DFT results

A periodically ordered alloy containing 1 O_N per 8 N lattice sites in AlN (space group P6_3mc) (wurtzite, charge-neutral Al8N7O supercell, space group P1, uniaxial tension along [0001], other stresses relaxed) was studied in r2SCAN meta-GGA (remark: the cell distorts with no load, and only one orientation of that was followed; a metastable form, as the cell has a lower one with no load), where its strain energy (at 13.3% tensile strain) equals 178.4 meV/atom and its strain energy (at 13.6% tensile strain) equals 187.4 meV/atom. Within r2SCAN meta-GGA, CdTe (space group F-43m) (tensile loading in the [210] direction, uniaxial stress state) is found to have a strain energy (at 15% tensile strain) of 73.9 meV/atom, a strain energy (at 17.5% tensile strain) of 97.1 meV/atom, a strain energy (at 20% tensile strain) of 121.5 meV/atom, a strain energy (at 22.5% tensile strain) of 146.2 meV/atom, a strain energy (at 25% tensile strain) of 170.5 meV/atom and a strain energy (at 27.5% tensile strain) of 193.8 meV/atom. ZnO (space group P63mc) (wurtzite structure, in compression along [10-10], other stresses relaxed) was studied in r2SCAN meta-GGA, where its strain energy (at 12% compressive strain) equals 56.1 meV/atom, its strain energy (at 14% compressive strain) equals 73.8 meV/atom, its strain energy (at 16% compressive strain) equals 92.0 meV/atom and its strain energy (at 18% compressive strain) equals 109.1 meV/atom. Within r2SCAN meta-GGA, SiC (space group F-43m) (uniaxial deformation normal to the (110) planes, Poisson effect suppressed) is found to have a strain energy (at 1.2% tensile strain) of 2.4 meV/atom, a strain energy (at 3% tensile strain) of 14.6 meV/atom, a strain energy (at 6% tensile strain) of 55.2 meV/atom, a strain energy (at 9% tensile strain) of 117.0 meV/atom, a strain energy (at 12% tensile strain) of 195.6 meV/atom and a strain energy (at 15% tensile strain) of 286.9 meV/atom.